Computed values

r2SCAN+rVV10 predicts that a two-dimensional crystal of PbI2 in P3m1 (number of layers: 2) has a CBM depth below vacuum of 3.72 eV.
r2SCAN gives a neutral vanadium vacancy defect in V2NiAu in P4/mmm (pure-element reservoirs, 32-atom supercell) a defect formation enthalpy ΔH_f of 1.71 eV.